| formula | system | functional | remark | result |
|---|---|---|---|---|
| rhombohedral TiBaO₃ | Ruᵢ, μi = μi(pure element) for every species | hybrid DFT (HSE06) | not converged with the cell's size; a lower state may be missing; an unsure finite-size correction; a hybrid suits this metal reservoir poorly; not checked against measurements | formation energy with Fermi level at valence band top (charge +6) -3.56 eV |
| m-HfO₂ | (Nb_Hf–Sn_Hf) defect complex, charge -2, spin 1/2, about C1 symmetry, nucleus: Sn with 3 O at 2.15 to 2.25 Å, part of the defect, 3.22 Å from the atom with the most spin | PBEsol on HSE06 geometries | - | net spin on the atom (in its Voronoi cell) -0.004 electrons |
| amorphous InZnO_x (In/Zn = 5/1) | O atom (bonded to 3 In; to 4 In without the defect; 2.93 Å from the defect) at interstitial H (charge -1; as a hydroxyl; nearest metals Zn at 2.2 Å, In at 2.4 Å, In at 2.5 Å, In at 2.7 Å and In at 3.1 Å) | DFT (r2SCAN) | such values missed their lab check; a learned potential made the glass; the structure isn't a minimum in HSE06; it may ionize in a larger cell; metals trap two of the electrons, and in HSE06 such forms are almost never as stable as charge +1; includes a lasting rearrangement of the glass | quadrupole coupling C_Q of ¹⁷O 3.07 MHz; field-gradient asymmetry η 0.47 |
| amorphous GaZnO_x (Ga/Zn = 5/1) | Ga atom (bonded to 5 O at 1.88 to 2.02 Å) (the higher in coupling of 2 such), quenched, defect-free, sample ID 8 | HSE06 on r²SCAN geometries | such values missed their lab check; a learned potential made the glass | quadrupole coupling C_Q of ⁷¹Ga 28.6 MHz |
| Ru(0001), with a quarter layer of O in hcp hollows (2×2) | band of the C-H stretch of CH3 bonded to N (the highest in wavenumber of 3 such; 3 modes per cell) at the reacting site after the step Ti(NMe2)4 → Ti(NMe2)3* + NMe2*, 1.0 nm² per periodic cell | r²SCAN+rVV10 | not checked against measurements; the product may have lower forms | infrared intensity (per cell, field normal to the surface) 59 km/mol |
| Pbcn-phase HfO₂ with Y and Nb substituting 6.25% and 6.25% of the cations, respectively | epitaxially strained to the (001) plane of the polar phase at -2% biaxial strain, in its own lowest-energy orientation, single Hf₂₈Y₂Nb₂O₆₄ SQS | HSE06 on r²SCAN+rVV10 geometries | not checked against measurements | highest filled level relative to the polar Pca21 film's (aligned at the anions) -0.40 eV; lowest empty level relative to the polar Pca21 film's (aligned at the anions) 0.11 eV |
| gaseous IrBr | name: iridium monobromide | G0W0@ωB97X-D3(BJ)//ωB97X-D3(BJ) | not checked against measurements | binding energy of occupied level 1 (counted from the highest, with levels of like energy grouped) 8.5 eV; binding energy of occupied level 2 (counted from the highest, with levels of like energy grouped) 8.6 eV; binding energy of occupied level 3 (counted from the highest, with levels of like energy grouped) 9.1 eV; binding energy of occupied level 4 (counted from the highest, with levels of like energy grouped) 9.2 eV; binding energy of occupied level 5 (counted from the highest, with levels of like energy grouped) 9.6 eV; binding energy of occupied level 6 (counted from the highest, with levels of like energy grouped) 9.6 eV |
| wurtzite AlN | (Nᵢ–Nᵢ) defect complex, charge -1, spin 1/2, about C1 symmetry, nucleus: N with 4 Al at 1.84 to 2.00 Å, 2.32 Å from the atom with the most spin | hybrid DFT (HSE06) | - | isotropic ¹⁴N hyperfine coupling a 26.4 MHz; axial ¹⁴N hyperfine coupling b (A∥ = a + 2b) 5.24 MHz; quadrupole coupling eQVzz/h of ¹⁴N 0.60 MHz; field-gradient asymmetry η 0.75; net spin on the atom (in its Voronoi cell) 0.101 electrons; net s spin on the atom (in its PAW sphere) 0.010 electrons |
| bare Pt(111) slab | C atom (bonded to O and 2 C) of intact adsorbed acetylacetone (enol), surface coverage 0.94 nm⁻² | r²SCAN ΔSCF on r²SCAN+rVV10 geometries | its lab check passed, but had no case like this | core-level C 1s binding energy (from the Fermi level, calibrated to one measured line) 285.74 eV |
| gas-phase dissociation Mg(SiMe3)2 → Mg(SiMe3) + SiMe3 | - | PBE0-D3(BJ)//ωB97X-D3(BJ) | not checked against measurements | bond dissociation energy at 0 K 2.16 eV |
| bond-breaking step that turns adsorbed Hf(NH)Cl₂ into adsorbed HfNCl₂ plus hydrogen adatom on Hf/N-terminated HfN(100) | - | RPBE//rev-vdW-DF2 | the barrier may be too low, as DFT didn't follow the whole path | activation barrier from the adsorbed reactant 1.03 eV |
| amorphous GaZnO_x (Ga/Zn = 2/1) | O atom (bonded to 2 Ga and 1 Zn; 3.00 Å from the defect) at an O vacancy (charge 0; the missing O was bonded to 2 Ga and 1 Zn; nearest metals Ga at 1.4 Å, Ga at 1.7 Å, Zn at 2.1 Å, Ga at 3.5 Å and Ga at 3.8 Å) | DFT (r2SCAN) | such values missed their lab check; a learned potential made the glass | quadrupole coupling C_Q of ¹⁷O 5.08 MHz; field-gradient asymmetry η 0.83 |
| the reaction Cu(hfac)(cod)* → Cu(CF3C(O)CC(CF3)O)(cod)* + H* on Al/Cu-terminated θ-CuAl2(101) | cod: 1,5-cyclooctadiene, hfac: hexafluoroacetylacetonate | optB88-vdW//rev-vdW-DF2 | this method puts whole depositions too far uphill | reaction energy (each species adsorbed separately) 0.77 eV |
| gaseous BeI | name: beryllium monoiodide | binary-encounter-Bethe (BEB) theory on Hartree-Fock orbitals with an ωB97M-V threshold | this method missed its lab check | peak total electron-impact ionization cross section 7.77 Å² |
| the aqueous cleavage of the Si-O bond of Si(OSiH3)(OH)2-OSiH3 (a cluster model of SiO2) by F⁻ | 6 further explicit waters, etchant at 1 mol/L, associative path | ωB97M-V/SMD//B3LYP-D4 | this method missed its lab check; the change with temperature is unreliable | Gibbs energy barrier at 80 °C (largest rise from the reactants or any minimum reached first) 71.1 kJ/mol; log10 of the Eyring rate per bond in s⁻¹ (80 °C, 1 mol/L of etchant) 2.4 |
| an extra Co atom in amorphous Y2O3 | mean over cells' lowest sites | r²SCAN+rVV10 on r²SCAN geometries | not checked against measurements; a learned potential made the glass | transition level above valence band (+3/+2) 0.97 eV; transition level above valence band (+2/+1) 1.98 eV; transition level above valence band (+1/0) 3.19 eV |